Simulation summary

hybrid DFT (HSE06) gives a neutral Zr interstitial in Zr6CoAs2 [P31m] (27-atom cell) an electronic DOS in a window of about ±0.4 eV centered on the Fermi energy of 0.599 states/eV per atom.
BEEF-vdW predicts that a gallium-for-silicon substitution (Ga_Si) (site 2 of 3) in yttrium iron silicide YFe6Si6 [P6/mmm] (substitution level 1/18) has an electronic DOS in a window of about ±0.4 eV centered on the Fermi energy of 0.823 states/eV per atom, a spin polarisation near the Fermi level of -35.49 %, a net spin magnetic moment per cell of 24.19 Bohr magnetons and a max. atomic spin moment ms of 1.489 Bohr magnetons.
hybrid DFT (HSE06) gives a neutral Ca vacancy in CaPtPdGa2 [I-4m2] (25-atom cell) an electronic DOS in a window of about ±0.4 eV centered on the Fermi energy of 0.375 states/eV per atom.
DFT (r2SCAN) gives Nb5Ge3 [Fmmm] an electronic DOS in a window of about ±0.4 eV centered on the Fermi energy of 0.406 states/eV per atom.
DFT-PBEsol gives neutral hydrogen in an interstitial position (H_i) in iron zinc tin oxide FeZnSnO4 [Imma] (28-atom host supercell) an electronic DOS in a window of about ±0.4 eV centered on the Fermi energy of 0.259 states/eV per atom, a spin polarisation near the Fermi level of -84.23 %, a net spin magnetic moment per cell of 15.67 Bohr magnetons and a max. atomic spin moment ms of 3.434 Bohr magnetons.
DFT (r2SCAN) predicts that C substituting for N (site 3 of 4) in NbW3Al2N6 [R3] (5.56% C) (remark: doubtful: the cells may differ in a second way, such as a distortion that only some of them made, so their differences needn't come from the stated change) has an electronic DOS in a window of about ±0.4 eV centered on the Fermi energy of 0.256 states/eV per atom.
DFT-PBEsol gives a silicon-for-germanium substitution (Si_Ge) (site 1 of 3) in titanium niobium germanide Ti3Nb3Ge4 [C2] (substitution level 1/12) an electronic DOS in a window of about ±0.4 eV centered on the Fermi energy of 0.447 states/eV per atom.
DFT (LDA) gives a neutral N interstitial in TaFe4In [F-43m] (24-atom cell) an electronic DOS in a window of about ±0.4 eV centered on the Fermi energy of 1.021 states/eV per atom, a spin polarisation near the Fermi level of -15.13 %, a net spin magnetic moment per cell of 20.13 Bohr magnetons and a max. atomic spin moment ms of 1.580 Bohr magnetons.
hybrid DFT (HSE06) gives a tin-for-iron substitution (Sn_Fe) (12-fold site) in epsilon-Fe5Al8 (substitution level 1/10) an electronic DOS in a window of about ±0.4 eV centered on the Fermi energy of 0.237 states/eV per atom, a spin polarisation near the Fermi level of -19.87 %, a net spin magnetic moment per cell of 16.39 Bohr magnetons and a max. atomic spin moment ms of 2.538 Bohr magnetons.
DFT (r2SCAN) gives a neutral strontium vacancy (V_Sr) in intermetallic SrMgAl3 [I-4m2] (45-atom host supercell) an electronic DOS in a window of about ±0.4 eV centered on the Fermi energy of 0.288 states/eV per atom.
DFT (r2SCAN) gives an indium-for-germanium substitution (In_Ge) (site 1 of 3) in lanthanum copper gallium germanide La2Cu3GaGe4 [P-4m2] (substitution level 1/16) an electronic DOS in a window of about ±0.4 eV centered on the Fermi energy of 0.256 states/eV per atom.
DFT (LDA) predicts that the (110) surface of neptunium antimonide NpSb2 [Cmce] (8.6 Å thick film) has an electronic DOS in a window of about ±0.4 eV centered on the Fermi energy of 2.653 states/eV per atom, a spin polarisation near the Fermi level of 82.41 % and a max. atomic spin moment ms of 3.672 Bohr magnetons.
DFT (r2SCAN) predicts that Co6HfGe4 [P-6m2] has an electronic DOS in a window of about ±0.4 eV centered on the Fermi energy of 0.703 states/eV per atom.
hybrid DFT (HSE06) gives the barium silver bismuth antimonide Ba2Ag4Bi3Sb [P-4m2] an electronic DOS in a window of about ±0.4 eV centered on the Fermi energy of 0.323 states/eV per atom.
r2SCAN+D3(BJ) predicts that a neutral nitrogen vacancy (V_N) (next to 6 Ta) in tantalum niobium nitride TaNbN [P-3m1] (24-atom host supercell) has an electronic DOS in a window of about ±0.4 eV centered on the Fermi energy of 0.505 states/eV per atom.
rMS-RPBEl predicts that a neutral Zr vacancy in Zr2Pd9Cu [P4/mmm] (24-atom cell) has an electronic DOS in a window of about ±0.4 eV centered on the Fermi energy of 0.886 states/eV per atom.